DFT results

According to HSE06 ΔSCF on r2SCAN+rVV10 geometries, a C atom (in C2H7NSi; bonded to 3 H and N; one of 2 alike) of the adsorbed product of the step O-SiH(NMe2)2* + H → O-SiH(NMe2)* + HNMe2 (earlier: SiH(NMe2)3 binds at O-H and loses NMe2 as HNMe2) on α-cristobalite SiO2(101) slab with single (Q3) silanols at a coverage of 4.9 nm⁻² (adsorbed at a surface density of 0.61 × 10¹⁴ per cm²) (remark: not checked against measurements; the product may have lower forms) has a C 1s CLS (ref.: C bonded to 3 H and N in SiH(NMe2)3 gas) of 0.27 eV.

At the DFT (PBEsol) level, Ag2 cluster adsorbed on monolayer WSe2 (lowest-energy geometry found, no chemical reaction with the support) (remark: the same calculation in r2SCAN+rVV10 missed its lab check) shows a binding energy per atom relative to isolated adatoms (positive = bound) of 0.61 eV, an adatom detachment energy (one atom, final state an isolated adatom) of 1.21 eV, an energy per atom relative to the bulk metal of 1.79 eV and a binding energy per atom relative to free atoms (positive = bound) of 1.30 eV.